Simulation summary

N dangling bond (backed by three Ga) near the interface of Al2O3 on Al0.25Ga0.75N(0001), 1.0 Å into the Al0.25Ga0.75N from interface 2, the N face, (000-1), of Al0.25Ga0.75N against Al2O3, total charge 0, reaction: N-H + H′2 → N-H′ + HH′ / HISS (remark: one path at one site in one model; not checked against measurements) / reaction energy (final less initial state): 0.00 eV
a regular Ga-O bond near the interface of amorphous HfO2 on amorphous InGaZnO4, 1.4 Å into the amorphous InGaZnO4 from interface 1, total charge 0, reaction: among the atoms of Ga-O + H2, a step that breaks Ga-H, Ga-H and O-H and forms Ga-H, Ga-H and O-H / RPBE (remark: one path at one site in one model; not checked against measurements) / reaction energy (final less initial state): -0.44 eV
a Ge dangling bond (backed by three Ge) near the interface of HfO2 on Ge(001), 0.7 Å into the Ge from interface 2, the lower (001) face of Ge against HfO2, total charge +1, reaction: Ge-H + H on an anion → bare Ge + H2 / DFT-r2SCAN (remark: one path at one site in one model; the end was held apart, and is no minimum; the H2 is bound to the site; not checked against measurements) / reaction energy (final less initial state): 2.24 eV
a Si dangling bond (backed by two C and one N) near the interface of nitrided SiO2 on 4H-SiC(11-20), 0.6 Å into the 4H-SiC from interface 1, total charge 0, reaction: Si• + H2 → Si-H + H / DFT-r2SCAN (remark: one path at one site in one model; the same calculation in HSE06 missed its lab check) / reaction energy (final less initial state): 0.55 eV
near-interface regular Hf–O bond, a-HfO2 on a-InGaZn4O7, 1.7 Å into the amorphous HfO2 from interface 2, total charge 0, reaction: among the atoms of Hf-O + HF, a step that breaks In-F, Zn-F, Hf-O, Hf-O and O-H and forms Zn-O, O-H, Hf-F and Hf-F / DFT-HSE06 (remark: one path at one site in one model; not checked against measurements) / reaction energy (final less initial state): 1.02 eV
undercoordinated As with one dangling bond, two bonds to Ga and one to Al near the interface of Al2O3-capped, As-terminated GaAs(001), 1.0 Å into the GaAs from interface 2, the lower As-terminated (001) face of GaAs against Al2O3, total charge 0, reaction: among the atoms of As• + HF, a step that breaks As-H and Al-F and forms As-H and Al-F / r2SCAN+rVV10 (remark: one path at one site in one model; an end point may not be fully relaxed; not checked against measurements) / reaction energy (final less initial state): 1.13 eV
carbon dangling bond back-bonded to three silicon atoms near the interface of Al2O3 with the (0001) face of 4H-SiC, 1.0 Å into the 4H-SiC from interface 2, the C face, (000-1), of 4H-SiC against Al2O3, total charge 0, reaction: among the atoms of C• + H2, a step that breaks C-H and Al-H and forms C-H, Al-H and Al-H / DFT-r2SCAN (remark: one path at one site in one model; an end point may not be fully relaxed; the path dips below its start; the same calculation in HSE06 missed its lab check) / reaction energy (final less initial state): -0.65 eV
a regular As-As bond near the interface of Al2O3 on As-terminated In0.5Ga0.5As(001), 1.2 Å into the In0.5Ga0.5As from interface 2, the lower As-terminated (001) face of In0.5Ga0.5As against Al2O3, total charge +1, reaction: among the atoms of As-H-As, a step that breaks As-As and As-H and forms As-As and O-H / HISS (remark: one path at one site in one model; not checked against measurements) / reaction energy (final less initial state): 1.20 eV